Computed values

Task: estimate the HSE06@PBE result for ordered Al$_{0.25}$Ga$_{0.75}$BNP (P$\bar{6}$m2) (+2% biaxial strain in the (0001) plane).
Answer: computed bandgap energy 0.6 eV